Computed values

Ga substituting for Si on the film side of the interface between Si and amorphous Ti0.50Si0.50 (sample 15, site 8, coordinated by 7 Ti and 2 Si) was studied in a tunnelling model on r²SCAN (our DFT code, on VASP's structure, k points: 4), where its log10(ρc [Ω·cm²]) equals -8.98.
substitutional B on Ge site 6 (1 Ti, 1 Ge and 2 Si neighbors) in plane 1 of the amorphous Ti0.50(Si,Ge)0.50/Si0.5Ge0.5 contact (wide sample 6) was studied in a tunnelling model on HSE06+SOC, where its log10(ρc [Ω·cm²]) equals -9.02.
Within a tunnelling model on HSE06+SOC, the In_Si defect coordinated to 3 Ti and 3 Si at site 1 in plane 1 of Si/a-Ti0.50Si0.50 junction sample 11 is found to have a log10(ρc [Ω·cm²]) of -8.54.
the antimony dopant replacing silicon at site 1 of atomic plane 3 (coordinated by 4 Si) at the interface between silicon and amorphous Ni0.50Si0.50, sample 3 was studied in a tunnelling model on HSE06+SOC (our DFT code), where its log10(ρc [Ω·cm²]) equals -9.35.